Computed values

Q: What does HSE06 give for Ru_Na^0 in NaSr2RuO6 (P21/c, #14) (vs. pure elements, 40 atoms/cell) (remark: doubtful: it includes the strain energy of another functional's geometry)?
A: The formation energy is -3.6 eV.

Q: What does HSE06 give for a neutral Ni-on-Ti antisite in Ti2MoNi9 (P4/mmm) (48-atom cell, from the pure elements) (remark: doubtful: it includes the strain energy of another functional's geometry)?
A: The formation energy is 0.7 eV.

Task: estimate the r2SCAN result for V_Nb^0 in a sheet of InNbO3 (vs. pure elements, 30 atoms/cell) (remark: doubtful).
Answer: formation energy 7.4 eV

Task: estimate the HSE06 result for Va_Al^0 in V2AlN (R-3m, #166) (vs. pure elements, 28 atoms/cell) (remark: doubtful: it includes the strain energy of another functional's geometry).
Answer: formation energy 2.7 eV